First-principles data

rhombohedral lanthanum aluminate, Be_{La} center by r²SCAN => distance from the Be atom to its nearest neighbour, O (charge +1) 1.66 Å, displacement of the Be atom from the lattice site (charge +1) 1.20 Å, distance from the Be atom to its nearest neighbour, O (charge 0) 1.56 Å, displacement of the Be atom from the lattice site (charge 0) 1.38 Å, distance from the Be atom to its nearest neighbour, O (charge -1) 1.57 Å, displacement of the Be atom from the lattice site (charge -1) 1.35 Å
amorphous Al2O3 film on amorphous In3GaZn2O8, In atom (bonded to 5 O at 2.06 to 2.34 Å; 5.3 Å from the defect's centre; 7.0 Å into the amorphous In3GaZn2O8 from the other interface) at an O vacancy with added N (charge +4; spin moment 1 μB; 6.9 Å into the amorphous In3GaZn2O8 from the interface) in a stack by HSE06 ΔSCF (remark: atoms' shifts narrowly missed their lab check; one small model of the interface; the mean of any spin-split line; includes a wider rearrangement of the stack; an unsure alignment; atoms move off their sites) => core-level In 3d binding-energy shift (relative to the same atom without the defect) 0.98 eV
short-circuited Ag(111)/Hf0.5Zr0.5O2(001)/Ag(111) capacitor with a polar Pca2_1 film, 8 cation planes thick, ordered alloy, fcc Ag strained to fit the film, abrupt single-domain model, polarization counted from cubic fluorite, polarized from bottom to top, with one O moved from the film's outermost layer into the electrode at the top interface, one per 79 Å², neutral cell, planes counted from the interface that the polarization points away from by r2SCAN+rVV10 (remark: not checked against measurements) => mean cation Bader charge in cation plane 1 2.58 e, mean cation Bader charge in cation plane 2 2.66 e, mean cation Bader charge in cation plane 3 2.67 e, mean cation Bader charge in cation plane 4 2.67 e, mean cation Bader charge in cation plane 5 2.67 e, mean cation Bader charge in cation plane 6 2.67 e
non-crystalline In–Ga–Zn oxide with [In]:[Ga]:[Zn] = 2:1:3, O atom (bonded to 1 In and 2 Zn; 3.87 Å from the defect) at an O vacancy holding one H (charge +1; as H on metal; the missing O was bonded to 3 In; nearest metals In at 2.1 Å, In at 2.2 Å, In at 2.6 Å, Ga at 2.7 Å and Ga at 3.2 Å) by HSE06 on r2SCAN geometries (remark: such values missed their lab check; a learned potential made the glass) => quadrupole coupling C_Q of ¹⁷O 3.98 MHz
single Cu adatom at a close-packed step on the Ni(100) surface by r2SCAN+rVV10 => energy at the step's foot relative to the terrace -0.359 eV
gaseous SiCl(OH)2, name: chlorodihydroxosilicon by binary-encounter-Bethe (BEB) theory on G0W0 levels//ωB97X-D3(BJ) (remark: this method missed its lab check) => peak total electron-impact ionization cross section 10.1 Å²
ferroelectric orthorhombic hafnium oxide, Ti_{Hf} center, charge -1, spin 1/2, about C1 symmetry, nucleus: Ti with 7 O at 2.03 to 2.39 Å, part of the defect and with the most spin by DD-PBE0 on HSE06 geometries (remark: transition-metal guests' couplings missed their lab check; much of the isotropic part may be the PAW potential's error; the electron may be partly the host's own; the orbital term is left out, and may be large) => isotropic ⁴⁷Ti hyperfine coupling a 43.2 MHz
CHCCCH adsorbate on Rh(100) by detailed balance with unit sticking on rev-vdW-DF2 (remark: this method missed its lab check on binding energies) => log10 of the desorption rate constant in s⁻¹ (200 °C) -35.3, log10 of the desorption rate constant in s⁻¹ (300 °C) -26.0, log10 of the desorption rate constant in s⁻¹ (400 °C) -19.5